At the r2SCAN level, NiCo$_2$ (No. 71) shows a mass density of 9.19 g/cc, a signed distance to the hull of all other phases (positive above) of 37 meV atom⁻¹, an E$_{coh}$ of 4.68 eV atom⁻¹ and an electronic density of states at the Fermi level N(E$_F$) of 1.06 per eV per atom.
According to r2SCAN+rVV10, Sn2SiTe6 (Cm) has a formation energy from the elements of -0.2 eV atom⁻¹.
At the r2SCAN level, CsKCoH3 (Cmcm) shows a computed energy band gap of 0.9 eV.
According to r2SCAN+rVV10, Fr$_2$Te (11$\bar{2}$4) (No. 194) has a specific surface energy of 0.3 J m⁻².